Computed values

crystal & symmetry & system & expt. & method & result \\
\hline
Ag$_{2}$Ga$_{8}$Pd & C2/m, monoclinic & - & - & r²SCAN & Bader partial charge averaged over Pd sites -0.87 e; Bader partial charge averaged over Ag sites -0.25 e; Bader partial charge averaged over Ga sites 0.17 e \\
K2Zn3(SeO3)4 & C2/c & - & - & r²SCAN & electron band mass 6.60 m₀ \\
KMn5Se8 & C2/m & - & - & r²SCAN & orbital-resolved DOS at E$_{F}$ for Mn 3d (eV⁻¹ per Mn atom) 0.30; orbital-resolved DOS at E$_{F}$ for Se 4p (eV⁻¹ per Se atom) 0.53 \\
AuNTiZr$_{2}$ & P4/mmm, tetragonal & - & - & r²SCAN & N(E$_{F}$) including spin-orbit coupling 0.45 per eV per atom \\
Cd$_{2}$O$_{6}$SbTl$_{3}$ & C2/m, monoclinic & antimony-121 Mössbauer spectra & - & r²SCAN & δ(Sb) relative to InSb 7.14 mm/s; electric quadrupole interaction parameter eQV_zz for antimony -2.01 mm/s; EFG V$_{zz}$ (Sb) 4.57 ×10²¹ V/m²; asymmetry parameter of the electric field gradient at Sb 0.54 \\
As$_{3}$SeTe$_{4}$Y$_{8}$ & R$\bar{3}$m, rhombohedral & - & - & r²SCAN+rVV10 & EFG V$_{zz}$ (As) -0.72 ×10²¹ V/m²; asymmetry parameter of the electric field gradient at As 0.26; abs(C$_{Q}$) for As 5.42 MHz; highest As NQR frequency 2.74 MHz; EFG V$_{zz}$ (Se) 0.07 ×10²¹ V/m²; asymmetry parameter of the electric field gradient at Se 0.00 \\
BaO$_{8}$ScV$_{2}$ & P$\bar{3}$m1, trigonal & - & - & r²SCAN & formation enthalpy -2.85 eV per atom \\
AgCu$_{3}$ & C2/m, monoclinic & - & - & r²SCAN & interband contribution to ε$_{2}$ at 0.5 eV 18; interband contribution to ε$_{2}$ at 0.75 eV 4.6; interband contribution to ε$_{2}$ at 1 eV 2.0; interband contribution to ε$_{2}$ at 1.25 eV 1.1; interband contribution to ε$_{2}$ at 1.5 eV 0.67; interband contribution to ε$_{2}$ at 2 eV 5.6 \\
BrO$_{4}$TmW & P$\bar{1}$, triclinic & - & - & r²SCAN & Bader partial charge averaged over Tm sites 2.26 e; Bader partial charge averaged over W sites 3.01 e; Bader partial charge averaged over O sites -1.14 e; Bader partial charge averaged over Br sites -0.71 e \\
Hf$_{4}$In$_{3}$V & P4/mmm, tetragonal & - & - & r²SCAN & plasma frequency ω$_{p}$ 3.13 eV; rms band velocity at the Fermi level 3.15 ×10⁵ m/s; ρ$_{0}$ × λ 17.9 ×10⁻¹⁶ Ω m²; ħω_p,min 2.11 eV; Drude plasma energy (maximum over directions) 3.52 eV; ρ × λ (best axis) 14.3 ×10⁻¹⁶ Ω m² \\
BCHf$_{2}$ & Cmcm, orthorhombic & - & - & r²SCAN & compression modulus 218 GPa \\
NiSc$_{3}$ & Pnma, orthorhombic & - & - & r²SCAN & CIE L* 77; redness (a*) 1; color parameter b* 2; C*$_{ab}$ 2 \\
LaPm$_{2}$Rb$_{3}$Te$_{6}$ & C2/m, monoclinic & - & - & r²SCAN+rVV10 & cell volume per atom 39.1 A^3/atom \\
cubic CaO$_{6}$Sr$_{2}$W & - & - & - & r²SCAN & Bader partial charge averaged over Sr sites 1.67 e; Bader partial charge averaged over Ca sites 1.55 e; Bader partial charge averaged over W sites 3.17 e; Bader partial charge averaged over O sites -1.34 e \\
La$_{3}$NSb & P4/mbm, tetragonal & - & - & r²SCAN+rVV10 & mean Bader atomic volume of lanthanum 24.1 Å^3; mean Bader atomic volume of antimony 42.9 Å^3; mean Bader atomic volume of nitrogen 14.4 Å^3 \\
HfCo2Cu & P4/mmm & - & - & r²SCAN & electronic DOS at the Fermi energy 0.39 per eV per atom \\
BaLaPd2Sn4 & Amm2 & - & - & r²SCAN & compression modulus 68 GPa \\
BrCl$_{3}$PuRb & C2/m, monoclinic & - & - & r²SCAN+U & computed E$_{g}$ 1.83 eV \\
FeRhAl2 & P4/mmm & - & - & r²SCAN & stiffness coefficient c$_{11}$ 326 GPa; stiffness coefficient c$_{12}$ 75.4 GPa; stiffness coefficient c$_{13}$ 111 GPa; stiffness coefficient c$_{33}$ 235 GPa; stiffness coefficient c$_{44}$ 98.4 GPa; stiffness coefficient c$_{66}$ 114 GPa \\
CaCl6CoNa2 & R3, rhombohedral & - & - & r²SCAN+U & E$_{hull}$ 34 meV atom⁻¹; density 2.49 g/cc \\
AcAgRaS3 & C2/m, monoclinic & - & - & HSE & computed E$_{g}$ 2.23 eV \\
BGeRh$_{3}$ & P4/mbm, tetragonal & - & - & r²SCAN & abs(C$_{Q}$) for B 0.132 MHz; highest B NQR frequency 0.066 MHz \\
anticotunnite dilithium oxide & - & - & Li2O (Fm-3m): band gap = 8.0 eV (single crystal) & HSE & computed E$_{g}$ 7.48 eV \\
CrPRh & Pnma, orthorhombic & - & - & r²SCAN & cell volume per atom 13.5 A^3/atom \\